Simulation summary

According to r²SCAN+D4, the (1-20) surface of Bi2As2O5S in P-1 has a surface formation energy of 0.47 J m-2. At the r²SCAN, at 300 K with vibrations level, AlRhO<sub>3</sub> in R3m shows a r2SCAN volume at 300 K including vibrational effects of 9.92 Å³ per atom. According to DFT (r2SCAN), the (10-2) face of MnFeSi<sub>2</sub> in P2<sub>1</sub> has a work function φ of 4.45 eV. At the Boltzmann transport at a constant relaxation time (r²SCAN's bands fitted to HSE06's, with spin-orbit coupling) level, HfO<sub>2</sub> in R-3 (temperature: 600, bands: hse06, doping: 21) shows a p-type Seebeck coefficient S (CRTA, p = 10²¹ cm⁻³, T = 600 K) of 223 μV K⁻¹, a conductivity mass for p-type doping of 10²¹ cm⁻³ at 600 K of 4.06 m0, a N<sub>v</sub>*K* at 600 K for a hole density of 10²¹ cm⁻³ of 1.7, a maximum p-type power factor at 600 K (τ = 10 fs) of 34.4 μW/(cm K²), a maximum p-type power factor along the best axis at 600 K (τ = 10 fs) of 46.0 μW/(cm K²) and a p-type PF_best/PF_worst at 600 K and the optimal doping for the best axis of 1.6. According to r²SCAN+rVV10, RuPtIn2 in Fm-3m has a formation energy from the elements of -0.26 eV atom⁻¹. At the DD-RSH-CAM with spin-orbit coupling level, ordered Cs<sub>2</sub>Te<sub>1.5</sub>S<sub>1.5</sub> in P2<sub>1</sub> shows a calculated smallest vertical gap relative to the band gap E<sub>g</sub>, both from DD-RSH-CAM of 0.04 eV. In experiments on Ta3Ge (Fe3P type, I-4), the density is 14.83 g/cm³ (X-ray density, X-ray powder diffraction). At the DFT (r2SCAN) level, A15 Ta<sub>3</sub>Ge in Pm-3n shows a density of 14.99 g/cm3, a decomposition energy ΔE<sub>d</sub> (compound minus competing phases) of 134 meV per atom, a cohesive energy per atom of 7.13 eV atom⁻¹ and a density of states at the Fermi level of 1.21 per eV per atom. According to r²SCAN, for the best-conducting or the mean polarisation, SnW<sub>3</sub>O<sub>9</sub> in P6/mmm has a lowest plasmon energy ħω_p (highest-conductivity or averaged polarization) of 2.66 eV. Experiment gives ZnO (wurtzite, P63mc) a thermal conductivity of 60 W/(m K) (300 K). At the Boltzmann equation in PET-OMat, on a structure that the potential relaxed and DFT didn't level, ZnO in P6<sub>3</sub>mc (temperature: 300, grain: 20) shows a mean phonon thermal conductivity κ<sub>ph</sub> at 300 K from the Peierls-Boltzmann equation with a learned interatomic potential of 44.37 W/m-K, a largest eigenvalue of the κ<sub>l</sub> tensor at 300 K (MLIP + BTE) of 45.62 W/m-K, a lattice contribution to the thermal conductivity at 300 K, minimized over direction (Boltzmann equation, ML interatomic potential) of 41.87 W/m-K, a highest-to-lowest directional ratio of lattice thermal conductivity κ<sub>l</sub> at 300 K obtained by solving the BTE with a machine learning potential (MLP) of 1.09, an average lattice thermal conductivity without isotope scattering at 300 K from the Boltzmann transport equation with a machine-learned interatomic potential of 48.37 W/m-K and a MLIP-BTE average phonon linewidth normalized by frequency at 300 K of 1.00 %. At the DFT (r2SCAN) level, SnV<sub>2</sub>O<sub>7</sub> in Pa-3 shows a density of 3.27 g/cm3, a decomposition energy ΔE<sub>d</sub> (compound minus competing phases) of -2 meV per atom and a cohesive energy per atom of 5.54 eV atom⁻¹. According to PBEsol, for the best-conducting or the mean polarisation, Bi4In8Ga4O21 in Cm (wavelength: 633, thickness: 10) has a lowest plasmon energy ħω_p (highest-conductivity or averaged polarization) of 1.74 eV and a photon energy at which the interband ε<sub>2</sub> reaches 1 for the best-conducting or the mean polarization of 1.93 eV. At the r²SCAN+rVV10 level, Tl<sub>2</sub>GeS<sub>4</sub> in P2<sub>1</sub>/c shows a max. AOFM for longitudinal acoustic waves of 304.88 10⁻¹⁵ s³/kg, a highest value of the Brillouin figure n⁷p²/(ρv) of 3730.2 10⁻⁹ m² s/kg and a pressure coefficient of the mean refractive index of 89.27 10⁻³ per GPa. At the DFT (r2SCAN) level, RbK3Mg2Sb2 in P4mm, tetragonal shows a ΔR between polarizations at 555 nm of 5 points. According to rev-vdW-DF2, Sr<sub>2</sub>NbWO<sub>5</sub>N in Pmmm has an average volume per atom of 12.9 Å³ per atom. According to DFT (r2SCAN), the (211) surface of NiIr3 in Pm-3m has a work function φ of 5.15 eV. According to DFT (r2SCAN), CuBeAlO3 in P3m1 has an average volume per atom of 8.8 Å³ per atom.